First-principles data

Within r2SCAN+rVV10, Sc/Cl co-substituted polar orthorhombic Hf0.5Zr0.5O2, Sc at 6.25% of the cation sublattice and Cl at 3.12% of the anion sublattice (σ = 0, Hf15Zr15Sc2O62Cl2 SQS (one configuration), homogeneous P reversal through Pbcm, O anions traversing the metal planes) (remark: not checked against measurements) is found to have an energy barrier to polarisation reversal, ΔE_b of 124.0 meV per formula unit, a reaction energy of polarization switching, E_final − E_initial, without dopant rearrangement of 2.5 meV per formula unit and a spontaneous polarization P_s (half the switched charge along c) of 63.1 μC cm⁻².

Within LDA, polar orthorhombic ZrO2 (space group Pca2₁) ((101) thin film, +3% biaxial misfit strain, collective polarization reversal passing through the tetragonal structure) (remark: not checked against measurements; the tetragonal structure is distorted) is found to have an energy barrier to polarisation reversal, ΔE_b of 12.3 meV per formula unit and a spontaneous polarization P_s (half the switched charge along c) of 46.7 μC cm⁻².

C-doped Pca2₁ ZrO2 with C substituting on 1.56% of the anion sublattice and compensating O vacancies on 1.56% of O sites (Zr32CO62 cell relaxed to zero stress, P reversal in 32 f.u., lowest-energy path obtained with no constraints imposed) was studied in r2SCAN (remark: not checked against measurements; its saddle is one of uniform reversal), where its energy barrier to polarisation reversal, ΔE_b equals 16.5 meV per formula unit.

Within HSE06 on r2SCAN+rVV10 geometries, polar orthorhombic (Pca21) Hf0.75Zr0.25O2 with La on 6.25% of the cation sites and compensating vacancies on 1.56% of the O sites (stress-free, one quasi-random Hf23Zr7La2O63 cell, uniform polarization reversal with the polar and spacer layers swapping roles) (remark: not checked against measurements) is found to have an energy barrier to polarisation reversal, ΔE_b of 56.3 meV per formula unit.